First-principles data

BeZn3Se2Te2 [Pmm2, No. 25]; SevenNet-l3i5 (machine-learned potential); compression modulus 50 GPa
carbon dioxide [R-3c, No. 167], at 0.5 GPa; HSE06+D3; dilatation ΔV/V -5.688 %
Cd2Pb3S3Se2 [Imm2, No. 44]; PBEsol (remark: doubtful: the gap is so narrow that the bands may be inverted); hole conductivity effective mass (directional harmonic mean) 0.269 m_e
PrRuSi [P4/nmm, No. 129], on the lattice of PrNiSi; PBEsol; average nearest-neighbor distance 2.585 Å; average of the 4 shortest interatomic distances from the Ru site 2.377 Å